r2SCAN+rVV10 predicts that the band of the twist of CH2 bonded to two C (mixed with the rock of CH3 bonded to C; bend of CH bonded to two C and Ru; one mode per cell) at the reacting site before the step O-H* + O-Ru(EtCp)* → (O)2Ru* + EtCpH (earlier: Ru(EtCp)(dmpd) binds at O-H and loses dmpd as Hdmpd; dmpd = 2,4-dimethylpentadienyl) on amorphous SiO₂ with 4.1 OH/nm² (supercell cross-section 1.5 nm²) (remark: one small patch, and a learned potential made the glass) has a share of the named motion in the band of 50 %.